GeTiO₄ (Cmmm, no. 65), V_{Ti}⁰, 24-atom cell, from the pure elements; DFT (PBEsol); E_f: 14.90 eV